First-principles data

| crystal | space group | system | method | remark | substitutional energy [eV] |
|---|---|---|---|---|---|
| L12 Pd3Ti | Pm-3m | Au substituting for Ti, 1 in every 8 substituted | r²SCAN | doubtful | 1.52 |
| Al4CuCo2Ru | C2/m | Ir substituting for Co, 1 in every 8 substituted | r2SCAN+rVV10 | - | -0.90 |
| Al3Ga2In3As8 | Cm | Cd substituting for Ga (site 1 of 2), 1 in every 6 substituted | r²SCAN | - | 1.05 |
| Mo3Al8 | C2/m | Au substituting for Al (site 4 of 4), 1 in 24 | HSE | - | 2.02 |
| CuTl2AsO4 | P2_1 | P substituting for As, 1 in every 4 substituted | GGA-PBEsol | - | -3.78 |
| Sn2Ca6NS | Fm-3m | In substituting for Sn, 1 in every 8 substituted | DFT-LDA | doubtful | 1.08 |
| V2MgO6 | C2/c | In substituting for Mg, 1 in every 4 substituted | GGA-PBEsol | - | 3.28 |
| La4Sr | I4/mmm | Ta substituting for Sr, 1 in every 5 substituted | GGA-PBEsol | - | 2.30 |